DFT results

formula, space group, method, rubidium electric field gradient (V_zz) [×10²¹ V/m²], Rb-site field-gradient asymmetry parameter, absolute value of the nuclear quadrupole coupling constant of rubidium [MHz], highest-frequency Rb NQR line [MHz], manganese electric field gradient (V_zz) [×10²¹ V/m²], Mn-site field-gradient asymmetry parameter
RbMn3Sb5, P6/mmm, r2SCAN+rVV10, 0.42, 0.00, 1.35, 0.673, -5.50, 0.20